Q: What does DFT-r2SCAN give for a (11-20) slab of GdSe2Tl (space group R-3m, #166) (8.3 Å thick)?
A: The net moment is 1.75 μB/atom.

Q: What does r²SCAN+D3(BJ) give for a neutral scandium vacancy (site 1 of 3) in N4Sc5 (space group R-3m, #166) (supercell size: 36 atoms)?
A: The density of states within about 0.4 eV of the Fermi level is 0.247 states/eV per atom.

Q: What does AM05 give for a neutral La-on-Zn antisite in LaZnGa3 (space group P-1) (30-atom cell)?
A: The density of states within about 0.4 eV of the Fermi level is 0.346 states/eV per atom.

Q: What does rVV10 give for AmAs (space group Fm-3m)?
A: The density of states within about 0.4 eV of the Fermi level is 2.488 states/eV per atom, the spin polarisation near the Fermi level is 91.62 % and the largest spin moment on one atom is 5.975 μB.

Q: What does DFT (LDA) give for a neutral phosphorus vacancy (next to 2 Al and 2 Ga) in Al2Ga4N3P3 (space group P2, #3) (24-atom cell, μi = μi(pure element)) (remark: doubtful: it includes the strain energy of another functional's geometry)?
A: The defect formation energy is 1.64 eV.

Task: estimate the DFT (LDA) result for manganese-site iron in a sheet of MnS2 (doped with 8.33% iron) (remark: doubtful: the moment doesn't fit the electron count, so bands are partly filled on this k-mesh).
Answer: net spin moment of the cell 29.22 μB and largest spin moment on one atom 2.584 μB

Task: estimate the PET-MAD-S 1.6 (machine-learned potential) result for Ta2Nb2Ru (space group I4/mmm).
Answer: volume 17.1 Å³/atom

Task: estimate the DFT-HSE06 result for a neutral indium vacancy (site 3 of 5) in GaIn5P4Sb2 (space group P3m1, #156) (supercell size: 36 atoms).
Answer: calculated gap between filled and empty levels 0.000 eV

Task: estimate the vdW-DF3-opt1 result for a (110) slab of Mo2Ta (space group P4/mmm, #123) (4.5 Å thick) (remark: doubtful: it includes the strain energy of another functional's geometry).
Answer: surface energy 3.08 J/m2

Task: estimate the DFT-PBEsol result for niobium-site lead in D022 Al3Nb (space group I4/mmm, #139) (1 of 9 replaced).
Answer: density of states within about 0.4 eV of the Fermi level 0.296 states/eV per atom

Task: estimate the WC result for cobalt-site platinum (next to 6 Al and 6 Co) in Al5Co2Cu5 (space group P3m1, #156) (doped with 16.7% platinum).
Answer: density of states within about 0.4 eV of the Fermi level 0.516 states/eV per atom, spin polarisation near the Fermi level -23.62 %, net spin moment of the cell 4.377 μB and largest spin moment on one atom 0.990 μB

Task: estimate the DFT (LDA) result for Mg2GaGe (space group P21/m).
Answer: density of states within about 0.4 eV of the Fermi level 0.252 states/eV per atom

Task: estimate the r²SCAN+SOC result for a (110) slab of BaGeP2 (space group I-42d, #122) (15.2 Å thick).
Answer: electron affinity 2.83 eV

Q: What does DFT-r2SCAN give for a (110)-oriented film of Ga2In3Mg4 (ca. 8 Å thick, in the ordered crystal's own setting, outermost In sites occupied by Al)?
A: The work function is 3.60 eV.

Q: What does DFT-PBEsol give for a neutral copper vacancy in Br3Cu2Rb (space group Cmcm, #63) (supercell size: 24 atoms)?
A: The net spin moment of the cell is 1 μB and the largest spin moment on one atom is 0.123 μB.

Task: estimate the HISS+SOC result for sulfur-site nickel (site 3 of 3) in HfS3 (space group P21/m, #11) (doped with 16.7% nickel).
Answer: calculated widest gap near the Fermi level 0.994 eV and calculated gap between filled and empty levels 0.994 eV
As measured, undoped HfS3 (ZrSe3 type, P21/m) has an optical gap of 2.8 eV (optical absorption).

Q: What does DFT-r2SCAN give for As4BiLa5 (space group I4/mmm, #139)?
A: The density of states within about 0.4 eV of the Fermi level is 0.095 states/eV per atom.

Task: estimate the DFT-r2SCAN result for Ti substituting for Ta in TaNb5C3 (space group R3) (1 in 4).
Answer: lattice constant a 5.415 Å, lattice constant c 14.92 Å, mean distance from the doped site to its 3 nearest neighbours 2.167 Å and change in volume per atom -0.240 %

Q: What does DFT-r2SCAN give for a neutral nitrogen vacancy (site 2 of 3) in MgN5Ti4 (space group Immm, #71) (50-atom cell, μi = μi(pure element))?
A: The defect formation energy is 3.32 eV.

Q: What does r²SCAN+rVV10 give for C2Cr3Hf4N5 (space group R3m, #160)?
A: The density of states within about 0.4 eV of the Fermi level is 0.310 states/eV per atom, the spin polarisation near the Fermi level is 27.47 % and the largest spin moment on one atom is 2.573 μB.

Q: What does DFT-r2SCAN give for tantalum-site zirconium in Co5RuTa2 (space group Cmmm, #65) (1 of 8 replaced)?
A: The substitution energy is 0.39 eV.

Q: What does r²SCAN+SOC give for Ni2SbSn (space group Pmmn, #59)?
A: The density of states within about 0.4 eV of the Fermi level is 0.472 states/eV per atom.

Q: What does DFT-HSE06 give for Ag2MgS4Si (space group I-42m, #121)?
A: The energy of formation is -0.76 eV/atom.

Task: estimate the DFT-PBEsol result for a neutral oxygen interstitial in PdS (space group P-3m1, #164) ((0001)-oriented, in-plane biaxial strain of +2%, supercell size 36 atoms).
Answer: largest shift of a host atom 0.728 Å